{"formula": "hexagonal tungsten carbide", "sg": "P-6m2", "case": "at a pressure of 2.5 GPa", "xc": "DFT-PBEsol", "ΔV/V_0 [%]": -0.603}
{"formula": "hexagonal lanthanum oxysulfide", "case": "at a pressure of 4 GPa", "xc": "DFT-PBEsol", "ΔV/V_0 [%]": -3.378}
{"formula": "delafossite CuInO2", "sg": "R-3m", "case": "at 3 GPa", "xc": "DFT-PBEsol", "ΔV/V_0 [%]": -2.384}
{"formula": "rhombohedral barium titanate", "sg": "R3m", "case": "at a pressure of 2.5 GPa", "xc": "DFT-PBEsol", "ΔV/V_0 [%]": -1.828}
{"formula": "B11 AgZr", "sg": "P4/nmm", "case": "at a pressure of 12 GPa", "xc": "DFT-PBEsol", "ΔV/V_0 [%]": -7.885}
{"formula": "wurtzite boron phosphide", "case": "at a pressure of 3 GPa", "xc": "DFT-PBEsol", "ΔV/V_0 [%]": -1.698}
{"formula": "hcp ruthenium", "case": "at a pressure of 3 GPa", "xc": "DFT-PBEsol", "ΔV/V_0 [%]": -0.838}
{"formula": "trigonal ordered Ga0.5Al0.5P", "sg": "P3m1", "case": "at a pressure of 8 GPa", "xc": "DFT-PBEsol", "ΔV/V_0 [%]": -7.588}
{"formula": "rutile germanium dioxide", "sg": "P42/mnm", "case": "at a pressure of 3 GPa", "xc": "DFT-PBEsol", "ΔV/V_0 [%]": -1.287}
{"formula": "NaNCO", "sg": "R3m", "case": "at 8 GPa", "xc": "DFT-r2SCAN", "ΔV/V_0 [%]": -16.47}
{"formula": "tetragonal AlBP2", "sg": "P-4m2", "case": "at a pressure of 5 GPa", "xc": "DFT-PBEsol", "ΔV/V_0 [%]": -3.936}
{"formula": "delafossite CuGaO2", "sg": "R-3m", "case": "at 5 GPa", "xc": "DFT-PBEsol", "ΔV/V_0 [%]": -2.917}
{"formula": "hexagonal titanium diboride", "case": "at a pressure of 2.5 GPa", "xc": "DFT-PBEsol", "ΔV/V_0 [%]": -0.933}
{"formula": "hexagonal LiO", "sg": "P63/mmc", "case": "at 3 GPa", "xc": "DFT-PBEsol", "ΔV/V_0 [%]": -3.542}
{"formula": "hexagonal-diamond germanium", "case": "at a pressure of 1.5 GPa", "xc": "DFT-PBEsol", "ΔV/V_0 [%]": -2.187}
{"formula": "β-silver iodide", "sg": "P63mc", "case": "at a pressure of 4 GPa", "xc": "DFT-PBEsol", "ΔV/V_0 [%]": -8.788}